First-principles data

α-Al₂O₃, N–Cu complex (N_O–Cuᵢ), charge +3, spin 3/2, about C1 symmetry, nucleus: O with 4 Al at 1.89 to 2.17 Å and 1 Cu at 1.93 Å, 2.75 Å from the atom with the most spin
functional: DD-PBE0 on HSE06 geometries
remark: the sign means little, as η is near 1
e²qQ/h for ¹⁷O: -2.98 MHz

monoclinic HfO₂, Nb–Sr complex (Nb_Hf–Sr_Hf), charge -2, spin 1/2, about C1 symmetry, nucleus: O with 3 Hf at 2.06 to 2.31 Å and 1 Nb at 2.32 Å, 2.32 Å from the atom with the most spin
functional: HSE06
remark: the sign means little, as η is near 1
e²qQ/h for ¹⁷O: 1.14 MHz
asymmetry parameter of the electric-field-gradient (EFG) tensor: 0.95